Compound & Space group & Method & Result \\
\hline
Rh1 Y1 Zn1 & P$\bar{6}$2m & r²SCAN & ħω_p 3.71 eV; rms electron group velocity at E$_{F}$ 4.64 ×10⁵ m/s; figure of merit ρ$_{0λ}$ 18.4 ×10⁻¹⁶ Ω m²; ħω_p,min 3.67 eV; maximum plasma frequency 3.80 eV; electrical resistivity times electron mean free path (ρ·λ) for transport along the best axis 15.5 ×10⁻¹⁶ Ω m² \\
Ca2 Cu5 Zn5 & Pmmm & r²SCAN & ħω_p 6.47 eV; rms electron group velocity at E$_{F}$ 8.51 ×10⁵ m/s; figure of merit ρ$_{0λ}$ 10.5 ×10⁻¹⁶ Ω m²; ħω_p,min 5.56 eV; maximum plasma frequency 7.98 eV; electrical resistivity times electron mean free path (ρ·λ) for transport along the best axis 7.21 ×10⁻¹⁶ Ω m² \\
YRu3B2 & P6/mmm & r²SCAN & ħω_p 4.46 eV; rms electron group velocity at E$_{F}$ 4.12 ×10⁵ m/s; figure of merit ρ$_{0λ}$ 11.3 ×10⁻¹⁶ Ω m²; ħω_p,min 3.90 eV; maximum plasma frequency 5.41 eV; electrical resistivity times electron mean free path (ρ·λ) for transport along the best axis 8.79 ×10⁻¹⁶ Ω m² \\
Ni1 S6 Zr3 & R$\bar{3}$ & r²SCAN & ħω_p 1.53 eV; rms electron group velocity at E$_{F}$ 2.29 ×10⁵ m/s; figure of merit ρ$_{0λ}$ 51.8 ×10⁻¹⁶ Ω m²; ħω_p,min 1.35 eV; maximum plasma frequency 1.61 eV; electrical resistivity times electron mean free path (ρ·λ) for transport along the best axis 47.6 ×10⁻¹⁶ Ω m² \\
Fe2 Sc3 Zr2 & C2/m & r²SCAN & ħω_p 1.81 eV; rms electron group velocity at E$_{F}$ 1.73 ×10⁵ m/s; figure of merit ρ$_{0λ}$ 28.8 ×10⁻¹⁶ Ω m²; ħω_p,min 1.49 eV; maximum plasma frequency 2.15 eV; electrical resistivity times electron mean free path (ρ·λ) for transport along the best axis 21.2 ×10⁻¹⁶ Ω m² \\
Ga1 Pt1 Y2 & P4/mmm & r²SCAN & ħω_p 4.72 eV; rms electron group velocity at E$_{F}$ 6.29 ×10⁵ m/s; figure of merit ρ$_{0λ}$ 14.7 ×10⁻¹⁶ Ω m²; ħω_p,min 4.64 eV; maximum plasma frequency 4.86 eV; electrical resistivity times electron mean free path (ρ·λ) for transport along the best axis 13.6 ×10⁻¹⁶ Ω m² \\
Ni5 Ti6 V1 & P2/m & r²SCAN & ħω_p 2.89 eV; rms electron group velocity at E$_{F}$ 2.33 ×10⁵ m/s; figure of merit ρ$_{0λ}$ 15.6 ×10⁻¹⁶ Ω m²; ħω_p,min 2.19 eV; maximum plasma frequency 3.22 eV; electrical resistivity times electron mean free path (ρ·λ) for transport along the best axis 13.3 ×10⁻¹⁶ Ω m² \\
C1 La1 Ru2 Si1 & Cmcm & r²SCAN & ħω_p 3.30 eV; rms electron group velocity at E$_{F}$ 3.62 ×10⁵ m/s; figure of merit ρ$_{0λ}$ 17.6 ×10⁻¹⁶ Ω m²; ħω_p,min 2.60 eV; maximum plasma frequency 3.96 eV; electrical resistivity times electron mean free path (ρ·λ) for transport along the best axis 12.5 ×10⁻¹⁶ Ω m² \\
CaMgBi2 & P4/nmm & r2SCAN+rVV10 & ħω_p 4.76 eV; rms electron group velocity at E$_{F}$ 9.71 ×10⁵ m/s; figure of merit ρ$_{0λ}$ 31.7 ×10⁻¹⁶ Ω m²; ħω_p,min 0.52 eV; maximum plasma frequency 5.82 eV; electrical resistivity times electron mean free path (ρ·λ) for transport along the best axis 21.9 ×10⁻¹⁶ Ω m² \\
Ba1 Fe2 P4 & I4/mmm & r²SCAN & ħω_p 2.72 eV; rms electron group velocity at E$_{F}$ 2.66 ×10⁵ m/s; figure of merit ρ$_{0λ}$ 21.2 ×10⁻¹⁶ Ω m²; ħω_p,min 2.55 eV; maximum plasma frequency 2.81 eV; electrical resistivity times electron mean free path (ρ·λ) for transport along the best axis 19.2 ×10⁻¹⁶ Ω m² \\
Cu2 Ga3 Sr1 & P6/mmm & r²SCAN & ħω_p 6.10 eV; rms electron group velocity at E$_{F}$ 9.71 ×10⁵ m/s; figure of merit ρ$_{0λ}$ 13.2 ×10⁻¹⁶ Ω m²; ħω_p,min 6.08 eV; maximum plasma frequency 6.11 eV; electrical resistivity times electron mean free path (ρ·λ) for transport along the best axis 13.2 ×10⁻¹⁶ Ω m² \\
CePt2 & Fd-3m & r²SCAN & ħω_p 2.40 eV; rms electron group velocity at E$_{F}$ 3.29 ×10⁵ m/s; figure of merit ρ$_{0λ}$ 32.7 ×10⁻¹⁶ Ω m²; transport spin polarisation -65 % \\
VRh2Zn & P4/mmm & r²SCAN & ħω_p 3.70 eV; rms electron group velocity at E$_{F}$ 3.63 ×10⁵ m/s; figure of merit ρ$_{0λ}$ 14.6 ×10⁻¹⁶ Ω m²; ħω_p,min 3.64 eV; maximum plasma frequency 3.83 eV; electrical resistivity times electron mean free path (ρ·λ) for transport along the best axis 14.1 ×10⁻¹⁶ Ω m² \\
Ni3 Si2 & Cmcm & r²SCAN & ħω_p 2.23 eV; rms electron group velocity at E$_{F}$ 2.68 ×10⁵ m/s; figure of merit ρ$_{0λ}$ 29.6 ×10⁻¹⁶ Ω m²; ħω_p,min 1.72 eV; maximum plasma frequency 2.45 eV; electrical resistivity times electron mean free path (ρ·λ) for transport along the best axis 24.8 ×10⁻¹⁶ Ω m² \\
Mn4 P2 Sr1 & Cmmm & r²SCAN & ħω_p 2.57 eV; rms electron group velocity at E$_{F}$ 3.41 ×10⁵ m/s; figure of merit ρ$_{0λ}$ 26.5 ×10⁻¹⁶ Ω m²; ħω_p,min 0.98 eV; maximum plasma frequency 3.18 eV; electrical resistivity times electron mean free path (ρ·λ) for transport along the best axis 17.1 ×10⁻¹⁶ Ω m² \\
La1 Pd1 Pt1 Zn1 & R3m & r²SCAN & ħω_p 4.36 eV; rms electron group velocity at E$_{F}$ 6.51 ×10⁵ m/s; figure of merit ρ$_{0λ}$ 17.7 ×10⁻¹⁶ Ω m²; ħω_p,min 3.25 eV; maximum plasma frequency 4.82 eV; electrical resistivity times electron mean free path (ρ·λ) for transport along the best axis 15.2 ×10⁻¹⁶ Ω m² \\
Hf2 Rh3 Sc2 & R$\bar{3}$m & r²SCAN & ħω_p 4.08 eV; rms electron group velocity at E$_{F}$ 5.76 ×10⁵ m/s; figure of merit ρ$_{0λ}$ 17.9 ×10⁻¹⁶ Ω m²; ħω_p,min 3.27 eV; maximum plasma frequency 4.43 eV; electrical resistivity times electron mean free path (ρ·λ) for transport along the best axis 15.2 ×10⁻¹⁶ Ω m² \\
Ag5 Au1 In2 & Pbam & r²SCAN & ħω_p 7.41 eV; rms electron group velocity at E$_{F}$ 11.9 ×10⁵ m/s; figure of merit ρ$_{0λ}$ 11.0 ×10⁻¹⁶ Ω m²; ħω_p,min 7.27 eV; maximum plasma frequency 7.54 eV; electrical resistivity times electron mean free path (ρ·λ) for transport along the best axis 10.7 ×10⁻¹⁶ Ω m² \\
Zn2FeIrO6 & P21/c & r2SCAN+U & ħω_p 0.36 eV; rms electron group velocity at E$_{F}$ 0.78 ×10⁵ m/s; figure of merit ρ$_{0λ}$ 326 ×10⁻¹⁶ Ω m²; ħω_p,min 0.32 eV; maximum plasma frequency 0.40 eV; electrical resistivity times electron mean free path (ρ·λ) for transport along the best axis 247 ×10⁻¹⁶ Ω m² \\
Ag3 Bi3 Mn1 Se8 & R$\bar{3}$m & r2SCAN+rVV10 & ħω_p 1.98 eV; rms electron group velocity at E$_{F}$ 3.30 ×10⁵ m/s; figure of merit ρ$_{0λ}$ 45.4 ×10⁻¹⁶ Ω m²; ħω_p,min 1.84 eV; maximum plasma frequency 2.04 eV; electrical resistivity times electron mean free path (ρ·λ) for transport along the best axis 43.1 ×10⁻¹⁶ Ω m² \\
EuMgNi2Ge2 & P-3m1 & r²SCAN & ħω_p 3.82 eV; rms electron group velocity at E$_{F}$ 4.08 ×10⁵ m/s; figure of merit ρ$_{0λ}$ 14.5 ×10⁻¹⁶ Ω m²; ħω_p,min 2.46 eV; maximum plasma frequency 4.35 eV; electrical resistivity times electron mean free path (ρ·λ) for transport along the best axis 11.3 ×10⁻¹⁶ Ω m² \\
Al1 La5 Mg4 & P4/mmm & r²SCAN & ħω_p 2.37 eV; rms electron group velocity at E$_{F}$ 2.98 ×10⁵ m/s; figure of merit ρ$_{0λ}$ 29.0 ×10⁻¹⁶ Ω m²; ħω_p,min 1.44 eV; maximum plasma frequency 2.72 eV; electrical resistivity times electron mean free path (ρ·λ) for transport along the best axis 22.4 ×10⁻¹⁶ Ω m² \\
Ti3 W1 & P2$_{1}$/m & r²SCAN & ħω_p 3.90 eV; rms electron group velocity at E$_{F}$ 2.61 ×10⁵ m/s; figure of merit ρ$_{0λ}$ 9.13 ×10⁻¹⁶ Ω m²; ħω_p,min 2.93 eV; maximum plasma frequency 5.03 eV; electrical resistivity times electron mean free path (ρ·λ) for transport along the best axis 5.50 ×10⁻¹⁶ Ω m² \\
Ba1 Ga2 Ge2 & P$\bar{3}$m1 & r²SCAN & ħω_p 2.26 eV; rms electron group velocity at E$_{F}$ 5.60 ×10⁵ m/s; figure of merit ρ$_{0λ}$ 58.0 ×10⁻¹⁶ Ω m²; ħω_p,min 1.75 eV; maximum plasma frequency 2.48 eV; electrical resistivity times electron mean free path (ρ·λ) for transport along the best axis 50.4 ×10⁻¹⁶ Ω m² \\